DFT results

- KMg2F5 in Immm: PET-MAD-S 1.6 (machine-learned potential) (remark: without LO-TO splitting) highest-frequency Γ mode without LO–TO splitting 478 cm^-1
- Rh4Sb4SeS3 in R3: SevenNet-0 (machine-learned potential) (remark: without LO-TO splitting) highest-frequency Γ mode without LO–TO splitting 268 cm^-1
- Mg4LaGa3 in P4/mmm: PET-OMat-S (machine-learned potential) (remark: without LO-TO splitting) highest-frequency Γ mode without LO–TO splitting 261 cm^-1
- HfGeO4 in Cm: MACE-MPA-0 (machine-learned potential) (remark: without LO-TO splitting) highest-frequency Γ mode without LO–TO splitting 895 cm^-1
- Pt4Te in P-42_1c: PET-OMat-S (machine-learned potential) (remark: without LO-TO splitting) highest-frequency Γ mode without LO–TO splitting 169 cm^-1
- BaPbCl4 in P4/mmm: LDA (remark: without LO-TO splitting) highest-frequency Γ mode without LO–TO splitting 218 cm^-1
- C20H12N4S4 in C2/c, at 1 GPa: rVV10 (remark: without LO-TO splitting) highest-frequency Γ mode without LO–TO splitting 3179 cm^-1
- Pd6CoAl2 in Fmmm: MACE-MPA-0 (machine-learned potential) (remark: not the ground state; without LO-TO splitting) highest-frequency Γ mode without LO–TO splitting 275 cm^-1
- Mn4Pt2ZnCu in C222: SevenNet-l3i5 (machine-learned potential) (remark: without LO-TO splitting) highest-frequency Γ mode without LO–TO splitting 253 cm^-1
- Nb2CoAl4 in Cm: PET-OMat-S (machine-learned potential) (remark: without LO-TO splitting) highest-frequency Γ mode without LO–TO splitting 352 cm^-1
- C18H12N2O2 in P-1: r2SCAN+D3(BJ) (remark: without LO-TO splitting) highest-frequency Γ mode without LO–TO splitting 3210 cm^-1
- ZrC12 in Fm-3m, on the lattice of ZrB12: SevenNet-0 (machine-learned potential) (remark: without LO-TO splitting) highest-frequency Γ mode without LO–TO splitting 1003 cm^-1